Relaxed structures from a DFT study of interstitial O next to interstitial O in Al2O3 (R-3c)

They can include metastable forms, forms that only their symmetry keeps from distorting, and reference structures, such as a clean host or a free molecule. Many lattices were held, and may come from another functional. Learned potentials proposed many of the starting structures, and made any amorphous part.

A supercell with the defect (32 Al and 50 O atoms, charge +2, net moment 2 μB), relaxed in r2SCAN:
82
Lattice="4.7596 8.2438 0 9.5191 0 0 4.7596 -2.7479 -8.6642" pbc="T T T"
Al 9.596 0.003 -8.454
Al 14.14 0.228 -8.535
Al 11.851 3.98 -8.506
Al 16.658 4.115 -8.431
O 5.253 -1.95 -7.912
O 7.873 0.15 -7.827
O 10.423 -1.381 -7.563
O 12.582 -0.103 -7.61
O 10.256 1.461 -7.584
O 14.996 1.579 -7.607
O 12.819 2.719 -7.6
O 8.069 2.756 -7.579
O 10.26 3.919 -7.556
O 15.039 4.01 -7.568
O 12.888 5.21 -7.574
O 7.416 -1.856 -7.501
O 17.327 5.576 -7.531
O 5.474 -0.778 -7.299
Al 7.109 1.445 -6.73
Al 11.898 1.367 -6.736
Al 9.391 5.246 -6.601
Al 14.445 5.453 -6.64
Al 9.538 2.644 -6.251
Al 14.268 2.741 -6.256
Al 11.923 -1.356 -6.245
Al 7.115 -1.377 -5.762
O 4.035 -1.548 -5.389
O 8.828 -1.507 -5.382
O 11.18 0.102 -5.407
O 6.418 0.165 -5.356
O 8.591 1.327 -5.419
O 13.36 1.352 -5.432
O 6.405 2.633 -5.412
O 11.183 2.604 -5.409
O 8.783 4.121 -5.361
O 13.585 4.21 -5.356
O 10.943 5.428 -5.396
O 15.773 5.503 -5.374
Al 4.726 0.001 -4.558
Al 7.127 4.096 -4.554
Al 11.914 4.065 -4.558
Al 9.55 0.002 -4.546
Al 7.138 1.384 -4.062
Al 11.903 1.361 -4.107
Al 9.503 5.483 -4.021
Al 14.292 5.481 -4.031
O 3.308 -0.002 -3.262
O 8.064 -0.009 -3.253
O 7.849 2.862 -3.251
O 10.445 4.118 -3.252
O 7.851 5.371 -3.256
O 12.616 5.399 -3.258
O 10.274 6.981 -3.269
O 5.484 1.256 -3.247
O 10.255 1.258 -3.247
O 12.614 2.842 -3.233
O 5.685 4.112 -3.239
O 15.007 6.987 -3.234
Al 9.495 2.75 -2.466
Al 4.766 2.742 -2.432
Al 7.15 6.866 -2.448
Al 11.913 6.885 -2.378
Al 11.887 4.164 -1.95
Al 4.782 -0.016 -1.944
Al 9.512 0.015 -1.921
Al 7.115 4.126 -1.939
O 1.696 -0.105 -1.103
O 6.412 -0.115 -1.081
O 4.071 1.476 -1.106
O 8.744 1.544 -1.137
O 6.216 2.746 -1.089
O 10.9 2.8 -1.126
O 4.029 4.022 -1.127
O 8.766 4.098 -1.132
O 6.373 5.598 -1.108
O 11.183 5.63 -1.092
O 8.597 6.849 -1.143
O 13.366 6.894 -1.061
Al 2.4 1.491 -0.562
Al 7.131 1.366 -0.25
Al 4.729 5.482 -0.237
Al 9.539 5.571 -0.25

A supercell with the defect (32 Al and 50 O atoms, charge +2, net moment 2 μB), relaxed in HSE06:
82
Lattice="4.7596 8.2438 0 9.5191 0 0 4.7596 -2.7479 -8.6642" pbc="T T T"
Al 9.612 0.003 -8.463
Al 14.131 0.24 -8.545
Al 11.852 3.988 -8.492
Al 16.657 4.113 -8.424
O 5.248 -1.944 -7.885
O 7.885 0.165 -7.828
O 10.423 -1.379 -7.565
O 12.578 -0.101 -7.614
O 10.258 1.46 -7.584
O 14.994 1.578 -7.607
O 12.818 2.722 -7.596
O 8.067 2.75 -7.577
O 10.255 3.916 -7.554
O 15.036 4.008 -7.569
O 12.874 5.248 -7.572
O 7.428 -1.813 -7.506
O 17.322 5.572 -7.53
O 5.448 -0.786 -7.324
Al 11.898 1.366 -6.739
Al 7.098 1.453 -6.717
Al 9.379 5.233 -6.596
Al 14.441 5.453 -6.649
Al 9.538 2.636 -6.251
Al 14.261 2.743 -6.256
Al 11.921 -1.36 -6.247
Al 7.121 -1.391 -5.746
O 4.033 -1.554 -5.389
O 8.832 -1.508 -5.377
O 11.18 0.098 -5.407
O 6.419 0.155 -5.364
O 8.589 1.323 -5.416
O 13.359 1.349 -5.432
O 6.399 2.629 -5.408
O 11.182 2.599 -5.408
O 8.78 4.113 -5.356
O 13.582 4.209 -5.358
O 10.941 5.421 -5.395
O 15.769 5.499 -5.376
Al 4.725 -0.004 -4.562
Al 7.123 4.094 -4.554
Al 11.913 4.06 -4.558
Al 9.553 0 -4.544
Al 7.139 1.38 -4.057
Al 11.904 1.358 -4.109
Al 9.502 5.482 -4.016
Al 14.292 5.481 -4.032
O 3.309 -0.003 -3.261
O 8.064 -0.012 -3.251
O 5.484 1.253 -3.251
O 7.849 2.861 -3.251
O 10.446 4.116 -3.251
O 7.85 5.371 -3.254
O 12.616 5.398 -3.259
O 10.275 6.979 -3.27
O 10.257 1.255 -3.246
O 12.615 2.839 -3.234
O 5.686 4.112 -3.239
O 15.007 6.986 -3.23
Al 9.496 2.748 -2.472
Al 4.767 2.742 -2.437
Al 7.149 6.865 -2.444
Al 11.914 6.882 -2.375
Al 4.785 -0.017 -1.945
Al 9.51 0.013 -1.916
Al 7.115 4.129 -1.938
Al 11.892 4.164 -1.948
O 1.691 -0.108 -1.101
O 6.414 -0.116 -1.082
O 4.076 1.478 -1.111
O 8.749 1.547 -1.136
O 6.221 2.744 -1.093
O 10.907 2.799 -1.126
O 4.032 4.019 -1.124
O 8.768 4.105 -1.137
O 6.377 5.601 -1.102
O 11.183 5.629 -1.091
O 8.597 6.856 -1.138
O 13.365 6.893 -1.059
Al 2.402 1.477 -0.589
Al 7.137 1.361 -0.249
Al 4.731 5.482 -0.237
Al 9.539 5.578 -0.249

A supercell with the defect (32 Al and 50 O atoms, charge +2, net moment 2 μB), relaxed in PBEsol:
82
Lattice="4.7596 8.2438 0 9.5191 0 0 4.7596 -2.7479 -8.6642" pbc="T T T"
Al 14.151 0.216 -8.516
Al 11.849 3.961 -8.526
Al 9.566 -0.001 -8.438
Al 16.662 4.117 -8.433
O 5.292 -1.919 -7.952
O 7.849 0.106 -7.789
O 10.427 -1.383 -7.561
O 12.59 -0.108 -7.604
O 10.251 1.463 -7.583
O 15.001 1.581 -7.606
O 12.821 2.71 -7.608
O 8.075 2.762 -7.58
O 10.267 3.923 -7.565
O 15.042 4.009 -7.567
O 12.908 5.167 -7.584
O 7.414 -1.94 -7.503
O 17.336 5.584 -7.536
O 5.512 -0.783 -7.241
Al 7.119 1.437 -6.741
Al 11.896 1.369 -6.736
Al 9.408 5.263 -6.623
Al 14.455 5.454 -6.63
Al 14.274 2.741 -6.252
Al 11.927 -1.35 -6.243
Al 9.538 2.653 -6.249
Al 7.11 -1.342 -5.796
O 4.039 -1.539 -5.393
O 8.827 -1.506 -5.395
O 11.18 0.109 -5.409
O 8.59 1.334 -5.417
O 13.357 1.358 -5.429
O 6.411 2.64 -5.414
O 11.185 2.612 -5.411
O 8.792 4.134 -5.366
O 13.591 4.214 -5.356
O 10.947 5.443 -5.407
O 15.78 5.513 -5.367
O 6.41 0.189 -5.343
Al 4.725 0.008 -4.553
Al 9.546 0.006 -4.553
Al 7.133 4.101 -4.558
Al 11.915 4.078 -4.563
Al 7.136 1.393 -4.059
Al 11.901 1.369 -4.102
Al 9.507 5.486 -4.029
Al 14.29 5.483 -4.026
O 3.306 0.002 -3.262
O 8.064 -0.006 -3.256
O 10.449 4.121 -3.254
O 7.853 5.369 -3.261
O 12.615 5.4 -3.261
O 10.271 6.986 -3.27
O 5.48 1.26 -3.239
O 10.254 1.261 -3.244
O 12.611 2.846 -3.227
O 7.85 2.867 -3.249
O 5.687 4.11 -3.241
O 15.003 6.992 -3.239
Al 9.495 2.756 -2.464
Al 7.149 6.863 -2.462
Al 4.763 2.745 -2.425
Al 11.91 6.887 -2.387
Al 4.778 -0.016 -1.939
Al 9.512 0.014 -1.924
Al 7.114 4.118 -1.937
Al 11.888 4.161 -1.946
O 8.593 6.839 -1.152
O 1.698 -0.115 -1.107
O 6.41 -0.118 -1.079
O 4.066 1.471 -1.094
O 8.738 1.54 -1.137
O 6.208 2.747 -1.082
O 10.89 2.803 -1.115
O 4.026 4.015 -1.126
O 8.768 4.09 -1.13
O 6.364 5.591 -1.122
O 11.185 5.63 -1.093
O 13.366 6.894 -1.065
Al 2.39 1.494 -0.543
Al 9.542 5.564 -0.255
Al 7.122 1.368 -0.249
Al 4.724 5.476 -0.243

A supercell with the defect (32 Al and 50 O atoms, charge +2, net moment 2 μB), relaxed in RPBE:
82
Lattice="4.7596 8.2438 0 9.5191 0 0 4.7596 -2.7479 -8.6642" pbc="T T T"
Al 14.148 0.218 -8.52
Al 11.849 3.966 -8.522
Al 9.573 0 -8.44
Al 16.661 4.116 -8.432
O 5.278 -1.927 -7.955
O 7.858 0.124 -7.798
O 10.421 -1.382 -7.561
O 12.588 -0.104 -7.606
O 10.255 1.46 -7.583
O 15.003 1.58 -7.607
O 12.817 2.712 -7.606
O 8.071 2.763 -7.579
O 10.27 3.925 -7.561
O 15.045 4.012 -7.567
O 12.905 5.174 -7.582
O 7.419 -1.911 -7.5
O 17.333 5.579 -7.534
O 5.495 -0.78 -7.244
Al 7.117 1.439 -6.737
Al 11.897 1.369 -6.736
Al 9.404 5.261 -6.62
Al 14.453 5.455 -6.632
Al 14.272 2.741 -6.253
Al 11.925 -1.35 -6.243
Al 9.539 2.651 -6.249
Al 7.112 -1.353 -5.776
O 4.033 -1.539 -5.388
O 8.83 -1.501 -5.393
O 11.178 0.105 -5.408
O 8.594 1.332 -5.417
O 13.362 1.356 -5.431
O 6.408 2.642 -5.413
O 11.184 2.613 -5.41
O 8.789 4.128 -5.365
O 13.588 4.209 -5.355
O 10.948 5.435 -5.406
O 15.782 5.511 -5.368
O 6.412 0.182 -5.346
Al 4.725 0.006 -4.555
Al 9.548 0.006 -4.552
Al 7.131 4.1 -4.558
Al 11.915 4.074 -4.562
Al 7.137 1.391 -4.058
Al 11.902 1.367 -4.103
Al 9.506 5.485 -4.027
Al 14.291 5.482 -4.026
O 3.304 0.001 -3.262
O 8.06 -0.008 -3.257
O 10.445 4.12 -3.253
O 7.854 5.372 -3.26
O 12.617 5.404 -3.262
O 10.275 6.981 -3.272
O 5.483 1.262 -3.241
O 10.257 1.264 -3.244
O 12.613 2.841 -3.227
O 7.852 2.863 -3.25
O 5.683 4.11 -3.24
O 15.006 6.988 -3.238
Al 9.495 2.755 -2.465
Al 7.149 6.863 -2.46
Al 4.764 2.744 -2.426
Al 11.911 6.886 -2.384
Al 4.779 -0.016 -1.94
Al 9.512 0.015 -1.924
Al 7.114 4.119 -1.936
Al 11.887 4.161 -1.947
O 8.598 6.841 -1.151
O 1.697 -0.112 -1.109
O 6.408 -0.115 -1.079
O 4.067 1.468 -1.095
O 8.732 1.538 -1.143
O 6.213 2.747 -1.084
O 10.894 2.802 -1.116
O 4.025 4.021 -1.128
O 8.766 4.094 -1.131
O 6.364 5.59 -1.119
O 11.183 5.626 -1.093
O 13.37 6.895 -1.063
Al 2.391 1.49 -0.549
Al 9.542 5.566 -0.254
Al 7.122 1.367 -0.25
Al 4.726 5.478 -0.241
